LAK on r2SCAN geometries run on amorphous InGaZnO4 (cooled at 270 K/ps), In atom (bonded to 6 O; 3.33 Å from the defect) at an O vacancy holding one H (charge +1; as H on metal; the missing O was bonded to 1 In and 3 Zn; nearest metals Zn at 1.9 Å, Zn at 2.3 Å, In at 2.6 Å, Zn at 2.9 Å and Ga at 3.2 Å) (remark: such values missed their lab check, which had only other elements; a learned potential made the glass; includes a lasting rearrangement of the glass) finished: ¹¹⁵In quadrupole coupling C_Q (eQV_zz/h) = 274 MHz
HSE06 on r2SCAN geometries run on amorphous 4:1:1 indium-gallium-zinc oxide, In atom (bonded to 5 O; 3.29 Å from the defect) at an O vacancy holding one H (charge +1; as H on metal; the missing O was bonded to 2 In and 1 Ga; nearest metals In at 2.0 Å, In at 2.2 Å, Ga at 2.9 Å, In at 3.3 Å and In at 3.9 Å) (remark: such values missed their lab check, which had only other elements; a learned potential made the glass; includes a lasting rearrangement of the glass) finished: ¹¹⁵In quadrupole coupling C_Q (eQV_zz/h) = 125 MHz